Computed values

Formula  Symmetry  System  Method  Theoretical smallest direct gap [eV]
triclinic C$_9$Fe$_3$O$_9$Te$_2$  P$\bar{1}$, No. 2  under 0.5 GPa pressure  B1WC  2.860